Within r2SCAN, Au substituting for Zn (site 2 of 2) in β-ZnP2 [P21/c] (1 in 16) (remark: doubtful) is found to have an energy of substitution of 1.06 eV. A neutral Y-on-Pt antisite (4-fold site) in Y2CrPt3Si4 [P-4m2] (30-atom cell, from the pure elements) was studied in r²SCAN+rVV10 (remark: doubtful: it includes the strain energy of another functional's geometry), where its formation enthalpy equals 3.36 eV. Ga3Y4Zn [Imm2] was studied in PET-OMAD-S (machine-learned potential), where its atomic volume equals 23.1 Å3/atom. O8SnTiZr2 [Pmma] was studied in rigid-ion Morse (force field), where its bulk modulus K equals 243 GPa. Within HSE06, the (010) surface plane of InLiMgO3 [Imm2] (4.3 Å film) is found to have a valence band maximum below the vacuum level of 6.21 eV. C2HfTa3 [P-3m1] was studied in HISS, where its DOS near EF (about ±0.4 eV) equals 0.291 states/eV per atom, its arithmetic mean of the Voigt and Reuss shear moduli equals 183.7 GPa, its Hill-averaged Young's modulus equals 444.8 GPa, its second-order elastic constant C11 equals 546.9 GPa, its second-order elastic constant C12 equals 111.4 GPa and its second-order elastic constant C13 equals 115.5 GPa. A Mn atom occupying a Rh lattice site (Mn_Rh) in NbRh [P4/mmm] (1 in 16) was studied in r2SCAN (remark: doubtful), where its energy of substitution equals 1.02 eV. Within LDA, the (11-20) surface plane of CaSn2 [R-3m] (4.4 Å film) is found to have a DOS near EF (about ±0.2 eV) of 0.477 states/eV per atom. The (010) surface plane of Cd3MgSSe3 [Cm] (10.6 Å film) was studied in r²SCAN+D3(BJ), where its valence band maximum below the vacuum level equals 6.17 eV. Within HSE12s, TiNbSi4 [C2/m] is found to have a calculated bandgap energy of 0.00 eV. The (110) surface plane of AlFeHfPt [F-43m] (8.7 Å film) was studied in r2SCAN, where its net spin moment equals 0.41 μ_B/atom. Within HSE06, Al3CoTi4 [Cm] is found to have a calculated bandgap energy of 0.00 eV. An atomically thin sheet of HfSSe3Sn [Pm] (3 layers) was studied in r²SCAN+D3(BJ), where its CBM depth below vacuum equals 6.18 eV. Within r2SCAN, SrLaCuTe3 [P21/m] is found to have an atomic volume of 33.5 Å3/atom. An atomically thin sheet of In4S3Se3 [Pm] (1 layer) was studied in PBEsol+D3, where its calculated bandgap energy equals 0.54 eV. A Zr atom occupying a Ti lattice site (Zr_Ti) in Co4RhTi [F-43m] (1 in 4) was studied in BLYP (remark: doubtful), where its DOS near EF (about ±0.4 eV) equals 1.315 states/eV per atom, its spin polarization around the Fermi energy equals -59.32 %, its cell spin magnetic moment equals 24.24 μ_B and its max. atomic spin moment ms equals 1.503 μ_B. Within PBEsol, the (110) surface plane of HfPd4Zn5 [P4/mmm] (8.7 Å film) is found to have a DOS near EF (about ±0.2 eV) of 0.503 states/eV per atom. Within HSE12, the (100) surface plane of CaCl3Rb [P4/mbm] (3.7 Å film) is found to have a calculated bandgap energy of 5.94 eV. Within HSEsol, InSe3Y4 [I4/mmm] is found to have a bulk modulus K of 76 GPa. Within r2SCAN, the (110) surface plane of Al3Cu4W [P4/mmm] (9.7 Å film) is found to have a surface energy σ of 1.41 J/m2. Within r2SCAN, a neutral missing Re atom (v_Re) in LiO3Re [R3c] (40-atom cell) is found to have a DOS near EF (about ±0.4 eV) of 0.323 states/eV per atom. Within TM, Mo2Nb2S3Se5 [P3m1] is found to have a DOS near EF (about ±0.4 eV) of 0.445 states/eV per atom. Within r2SCAN, the (100) surface of Ga5P4As [I-4m2] (7.8 Å film) is found to have a surface energy σ of 0.86 J/m2. A Ga atom occupying a Zn lattice site (Ga_Zn) in F6PdZn [R-3] (1 in 4) was studied in r2SCAN, where its energy of substitution equals -1.41 eV. Within r2SCAN, Ga2InP3 [P-4m2] is found to have a calculated largest Eg near the Fermi energy of 1.611 eV and a calculated highest occupied to lowest unoccupied eigenvalue gap of 1.611 eV. Within HSE06, a neutral missing I atom (v_I) in Cs2I4Te [I4/mmm] (28-atom cell, from the pure elements) (remark: doubtful: it includes the strain energy of another functional's geometry) is found to have a formation enthalpy of 1.55 eV. Within HSE06, the (11-20) surface plane of Co2Rh3Ru [P3m1] (6.6 Å film) is found to have a net spin moment of 1.52 μ_B/atom. A Sb atom occupying a Si lattice site (Sb_Si) (3-fold site) in C3GeSi2 [Cm] (1 in 12) was studied in LDA, where its calculated largest Eg near the Fermi energy equals 0.368 eV and its calculated highest occupied to lowest unoccupied eigenvalue gap equals 0.000 eV. Within BLYP, a (11-20) film of CuO2Br (about 9 Å thick (on the ordered crystal's own axes), with Ni for the outermost Cu) is found to have a net spin moment of 0.13 μ_B/atom. F5NiSc [C2/c] was studied in TASK (remark: not the ground state), where its max. atomic spin moment ms equals 1.800 μ_B. Within HSE06@PBE, an atomically thin sheet of PbSnTe2 [Amm2] (2 layers) (remark: doubtful) is found to have a CBM depth below vacuum of 3.15 eV. CaClS [C2/m] was studied in HSE06+D3, where its atomic volume equals 23.5 Å3/atom.